AlIn2GaO6 (R3, No. 146) was studied in PBE (remark: doubtful: it includes the strain energy of another functional's geometry), where its ΔE_mix vs. R3 In3GaO6 and R3 Al3GaO6 equals 25.74 meV/atom.